DFT results

When Hg at the In position (Hg(In)) in InAl₆Sb₇ (R3m) (1/4 substitution) is calculated with PET-OMat-S (machine-learned potential), the substitution energy is 0.59 eV. When O at the B position (O(B)) in Ba₂Pt₆BGe (R3̄m) (1/4 substitution) is calculated with MACE-MPA-0 (machine-learned potential), the substitution energy is 0.00 eV. We ran DFT-HSE06 on Sr substituting for Mg in geikielite (MgTiO3) (R-3) (1 in 14) (remark: doubtful: two programs disagree under PBEsol) and found that its substitution energy is 0.78 eV. We ran DFT-r2SCAN on Nb at the Ti position (Nb(Ti)) in Ti₂ZnN (P6₃/mmc) (1/16 substitution) and found that its substitution energy is 0.93 eV. We ran DFT-PBEsol on Ga at the Ge position (Ga(Ge)) (next to 2 C and 2 Ge) in Ge₄SiC (I4̄m2) (1/20 substitution) and found that its substitution energy is -0.28 eV. We ran optB88-vdW on In at the Si position (In(Si)) in SrAg₂SiTe₄ (I222) (1/4 substitution) (remark: doubtful: it includes the strain energy of another functional's geometry) and found that its substitution energy is -0.50 eV. When Zr at the Ti position (Zr(Ti)) in TiWAl₆ (C2/m) (1/6 substitution) is calculated with SevenNet-l3i5 (machine-learned potential) (remark: doubtful: it relaxed to a cell whose proportions differ from the given one's by over 8%), the substitution energy is -0.22 eV. We ran r2SCAN+rVV10 on Sn at the Rh position (Sn(Rh)) in KRhTe₂ (R3m) (1/7 substitution) and found that its substitution energy is 0.76 eV.